Simulation summary

Crystal, Symmetry, Case, Method, Remark, Result
Mo4GaB4, Immm, -, r2SCAN, -, formation energy per atom -0.42 eV atom⁻¹
Hf2N2Po, P63/mmc, -, r2SCAN, -, density ρ 11.61 g/cm^3; E_hull (compound itself excluded from the hull) 58 meV/atom; atomisation energy per atom 6.38 eV atom⁻¹; N(EF) 0.16 per eV per atom
anti-Ruddlesden–Popper Ba4As2O, I4/mmm, -, HSEsol, -, computed direct band gap 1.14 eV; computed energy gap including spin-orbit interaction 1.04 eV; density ρ 5.34 g/cm^3; E_hull (compound itself excluded from the hull) -16 meV/atom
Ba2HgO6Te, C2/m, -, DD-RSH-CAM with spin-orbit coupling, -, computed DD-RSH-CAM minimum direct gap minus fundamental gap 0.66 eV
Rb4NaVWO4F8, Pmm2, (110) surface, r2SCAN+rVV10, -, surface energy 0.35 J/m^2
As7Cu4O24Te(001) slab, C2, slab: large, RPBE, relaxed again to a volume 10% larger than its try's, oxygen adsorption energy calculated with the RPBE functional 3.52 eV; RPBE adsorption energy of OOH 3.82 eV; RPBE adsorption energy of O relative to that of OOH -0.29 eV
TiNb3S6 (titanium niobium sulfide), P63/mcm, -, r2SCAN+rVV10, the magnetic order is undecided, net spin moment 0.10 Bohr magnetons per atom
Cs4Ni2STe5, P1, -, r2SCAN+rVV10, -, bulk modulus K 20 GPa
ThHf2N4 (thorium hafnium nitride), Cmcm, (130) face, r2SCAN, -, surface energy 1.34 J/m^2
NiMo17S36 (nickel molybdenum sulfide), Amm2, -, HSE06+D3, -, formation energy per atom -0.88 eV atom⁻¹
AgBa2Bi2C12, Pmma, -, r2SCAN+rVV10, -, mean atomic volume 18.2 Å3/atom
NaSrSmO3 (sodium strontium samarium oxide), Imm2, interstitial H (H_i), the study of a defect in HSE06 (with r2SCAN's lattice and size correction), 4f levels left out, "HSE06 donor level of Hi below the conduction band minimum 1.41 eV; defect acceptor ionization energy EA − EV calculated with HSE06 3.66 eV; HSE06 depth of the defect's deepest level from the nearer band edge 1.41 eV; HSE06 ΔE_form(H_i, q = +1) at the top of the valence band with the chemical potential taken from H2 gas -1.94 eV"
Al2VO4 (aluminum vanadium oxide), Imma, -, r2SCAN+U, -, formation energy per atom -2.99 eV atom⁻¹
Ca4S3Te, C2/m, -, r2SCAN+rVV10, -, net spin moment 0.00 Bohr magnetons per atom
Al6F27RbSi2, P-6m2, -, r2SCAN, -, bulk modulus K 39 GPa
As21Cs8Mg32Sb3, P4mm, -, r2SCAN, -, E_hull (compound itself excluded from the hull) 6 meV/atom
Ti2B (titanium boride), Fm-3m, -, r2SCAN, -, formation energy per atom -0.34 eV atom⁻¹
BiHf2InO16Ti4, P2/c, -, r2SCAN+rVV10, -, formation energy per atom -2.98 eV atom⁻¹
Bi2O12S3, C2/c, -, r2SCAN, -, mean atomic volume 14.3 Å3/atom
TaVO4 (tantalum vanadium oxide), I41md, -, r2SCAN, -, net spin moment 0.33 Bohr magnetons per atom
Mn-Co-Ga-Al compound MnCo10Ga4Al5, I4/m, (132) face, RPBE, -, hydrogen adsorption energy calculated with the RPBE functional -0.67 eV; nitrogen adsorption energy calculated with the RPBE functional -0.69 eV; RPBE adsorption energy of H relative to that of N 0.01 eV
N8O24Sr16Ta6TcU, P1, -, r2SCAN, -, highest magnetic moment on any atom 1.55 Bohr magnetons; E(lowest non-FM order) − E(FM) -34 meV per magnetic atom
Be2GaN4P, Pc, -, r2SCAN, -, density ρ 4.21 g/cm^3; E_hull (compound itself excluded from the hull) 17 meV/atom; atomisation energy per atom 5.16 eV atom⁻¹
CsTi2W9Si22N44, Pm, -, r2SCAN, -, mean atomic volume 13.4 Å3/atom